DFT results

[r2SCAN+rVV10] bare NiO(100), top Ni atom (originally bonded to 5 O) carrying 2 Cl and 2 NH3 (the surface has 2 H on its O atoms), 1.38 nm² cell: Ni Bader charge = 1.13 e, total ligand charge by Bader partitioning = -1.17 e, displacement of the Ni atom toward the vacuum = 2.10 Å, shortest bond distance from the Ni atom to the surface = 1.99 Å, number of remaining Ni–surface bonds = 1